{"formula": "Mg2AuInS4", "sg": "I-42m", "case": "biaxial ε_∥ = +3%, (001) plane", "xc": "DFT (PBEsol)", "electron effective mass m* [m_e]": 0.16}
{"formula": "CuSi", "sg": "F-43m", "xc": "PBEsol+D3(BJ)", "formation energy from the elements [eV/atom]": 0.75}
{"formula": "BaTlO3", "sg": "Pm-3m", "xc": "MACE-MPA-0 (machine-learned potential)", "volume [Å3/atom]": 16.7}
{"formula": "LiMgLa2Ir2Si4", "sg": "C222", "xc": "DFT (PBEsol)", "formation energy from the elements [eV/atom]": -0.74}
{"formula": "ordered Cd0.125Hg0.375Zn0.5Se", "sg": "P3m1", "xc": "GW (G₀W₀@r²SCAN)", "theoretical minimum direct band gap [eV]": 0.519}
{"formula": "Na2RuBr6", "sg": "R-3", "case": "fixed Ag2RuBr6 cell", "xc": "revTPSS", "DOS within ~0.2 eV of E_F [states/eV per atom]": 0.561, "spin polarisation near the Fermi level [%]": -99.87, "largest atomic spin magnetic moment [μB]": 1.407}
{"formula": "Cs2NaBi", "sg": "P63/mmc", "xc": "DFT (r2SCAN)", "formation energy from the elements [eV/atom]": -0.52}
{"formula": "NiWO4", "sg": "P2/c", "case": "+2% biaxial strain in the (010) plane, other dimensions held", "xc": "hybrid DFT (HSE06)", "strong optical absorption onset E_onset at 10 μm⁻¹ [eV]": 4.536, "optical reflectivity at a wavelength of 589 nm [%]": 16.00, "refractive index n (λ = 589 nm)": 2.333, "absorption index k at 589 nm": 0.000, "refractive index n (λ = 193 nm)": 2.320, "absorption index k at 193 nm": 1.469}